| Compound | System | Theory | Remark | ν_min(O) (lowest of 3 modes, fixed host) [cm-1] | Vibrational wavenumber of O in the frozen host (intermediate mode of three) [cm-1] | Highest of the three O normal-mode frequencies in a rigid host [cm-1] |
|---|---|---|---|---|---|---|
| atomic O on the TiN(100) surface | 4 O* per cell, areal density 5.6 nm⁻², weakest-binding O at its minimum-energy site, other O* staying adsorbed | rev-vdW-DF2 | metastable, as a structure with a displaced host atom lies lower | 137 | 158 | 869 |